Simulation summary

Calculations on rock-salt BaO (space group Fm-3m) with PBEsol yield a Poisson's ratio (Hill) of 0.292, a longitudinal sound speed in the polycrystalline material of 4.571 km/s, a polycrystalline shear wave velocity of 2.476 km/s and a Debye temperature Θ_D from the average sound velocity of 299.7 K. Experimentally, it has a Poisson's ratio of 0.256 (rock salt, single crystal, 298 K, Hill average from single-crystal constants, ultrasonic pulse), a longitudinal speed of sound of 4.489 km/s (rock salt, 280 K, adiabatic, Hill average of single-crystal constants, ultrasonic pulse), a transverse speed of sound of 2.436 km/s (rock salt, single crystal, 298 K, Hill average from single-crystal constants, ultrasonic pulse) and a Debye temperature of 291 K (NaCl type, from elastic constants).